compound, symmetry, case, theory, remark, magnetization M [μ_B/atom]
AlMnSi, P4/nmm, -, r²SCAN, -, 0.7
InRuSr2O6, Fm-3m, in the Sr2RuAlO6 lattice, HSE12s, -, 0.3
KGdTe2, R-3m, "+1.6% uniaxial strain along [0001], other dimensions held", r²SCAN, -, 1.8
Mn3HgTe4, P1, +1.5% uniaxial strain along [010], HSE12s, -, 0.0
BiCo2K3O6, C2/m, -, AM05, not the ground state, 0.5
IrVSb, F-43m, pressurized to 2.5 GPa, r²SCAN, -, 0.3
VHfI6, C2/m, ε_biax = +0.75% in the (0001) plane, HSEsol, -, 0.0
Al2Co3V, P4/mmm, [001] axis strained uniaxially by +1.2%, HSE, -, 0.5
Ni4Ru3Co, P4/mmm, in the CoPt3Ni4 lattice, GGA-PBEsol, -, 0.3
NiCo3AgNb, R3m, -, HSE, "doubtful: the cells may be in different spin or electronic states, so their differences needn't come from the stated change", 0.9
Co2CeP2, I4/mmm, -, optB86b-vdW, -, 0.2
VPSe, Immm, -, BEEF-vdW, -, 0.1
Mn2C, I4/mcm, -, AM05, -, 0.3
CrRbF6, R-3, -, mBJ, -, 0.1
Ga2Al3CoNb3, P-62m, in the Nb3CoAl3Si2 lattice, GGA-PBEsol, -, 0.1
NbRhSb, F-43m, -, HISS, -, 0.3
Tl2VF4, I4/mmm, ε_biax = +0.8% in the (001) plane, r²SCAN, -, 0.4
Fe6BGe2, P-62m, -, r²SCAN-L, -, 1.5
ZnNiCo2N, P4/mmm, -, SCAN, "doubtful: the cells may be in different spin or electronic states, so their differences needn't come from the stated change", 0.6
ScCrCu2O4, P2/m, in the Cu2CrGaO4 lattice, r²SCAN, -, 0.0
HgMnCl2, C2/m, -, TASK, -, 0.0
TiAu2Zn, P4/mmm, on the lattice of ScAu2Zn, HSE, -, 0.3
VPtSSe3, Pm, -, r²SCAN+D3(BJ), -, 0.2
Al2NiS4, C2/m, in the NiGa2S4 lattice, HSE, -, 0.0
Sn2Mn, I4/mcm, -, r²SCAN, -, 1.1
Cu2VYTe4, P2/m, -, GGA-PBEsol, -, 0.3
Fe3Pt3Sb2As, P-6, -, PBEsol+SOC, -, 0.9
LaMnFeSn2, I-4m2, -, MS1, not the ground state, 1.3
RhNiCu2, Fm-3m, on the lattice of RhNiZn2, GGA-PBEsol, -, 0.3
NiPt3Fe2, C2/m, -, rVV10, -, 1.2
CoPt2Ni, P4/mmm, -, r²SCAN+SOC, -, 1.0
Rh4Cr, I4/m, [100] axis strained uniaxially by -1%, rev-vdW-DF2, -, 0.3